Computed values

[HSE06] triclinic ZnTiO3 in P-1, neutral Zn vacancy defect (Vac_{Zn}), 30-atom cell, μ_i = μ_i(pure element): ΔE_f = 6.27 eV
[r²SCAN+D4] tetragonal YbZn11 in I4_1/amd, In on the Zn site (In_{Zn}) (site 1 of 3), substituted fraction x = 1/22: DOS within ~0.4 eV of E_F = 0.803 states/eV per atom
[r²SCAN] CuAlTe2, neutral Al vacancy defect (Vac_{Al}) in a sheet, 36-atom simulation cell: work function φ = 4.93 eV
[PET-MAD-S 1.6 (machine-learned potential)] monoclinic Cd2Hg3STe4 in Cm, (010) surface, 9.0 Å slab: surface energy σ = 0.21 J/m^2